HSE06 gives Ni3PdIn4 (Im-3m, cubic) a frequency of the lowest Γ-point optical mode (negative values denote imaginary frequencies) of 65.35 cm-1.